CoNiSi4 (R-3m), +1% biaxial strain in the (0001) plane / r2SCAN / calculated band gap 0.00 eV
monoclinic ordered W0.5Mo0.5Se0.25S1.75 (Cm), +3% biaxial strain parallel to (100) / GFN1-xTB (tight binding) / volume 18.4 Å³ per atom